We ran DD-PBE0 on HSE06 geometries on Cr on Si's site in 4H-SiC (P63mc) (4H polytype, charge -1, spin 3/2, on the quasi-cubic site of Si, about Cs symmetry, nucleus: Cr with 4 C at 2.00 to 2.03 Å, part of the defect and with the most spin) (remark: transition-metal guests' couplings missed their lab check; the orbital term is left out, and may be large) and found that its isotropic ⁵³Cr hyperfine coupling constant is 15.5 MHz and its chromium-53 anisotropic hyperfine coupling T (A∥ = a_iso + 2T) is -4.41 MHz.

We ran HSE06 on a Cr_Zn center in zinc monoxide (charge +2, spin 1, about C3v symmetry, nucleus: Cr with 4 O at 1.78 to 1.79 Å, part of the defect and with the most spin) (remark: transition-metal guests' couplings missed their lab check; the orbital term is left out, and may be large) and found that its isotropic ⁵³Cr hyperfine coupling constant is 22.9 MHz and its chromium-53 anisotropic hyperfine coupling T (A∥ = a_iso + 2T) is -1.51 MHz.

We ran HSE06 on a Cr_Hf center in baddeleyite-type hafnium(IV) oxide (charge -2, spin 2, about C1 symmetry, nucleus: Cr with 4 O at 1.98 to 2.13 Å, part of the defect and with the most spin) (remark: transition-metal guests' couplings missed their lab check; the orbital term is left out, and may be large) and found that its isotropic ⁵³Cr hyperfine coupling constant is 17.9 MHz and its chromium-53 anisotropic hyperfine coupling T (A∥ = a_iso + 2T) is -5.28 MHz.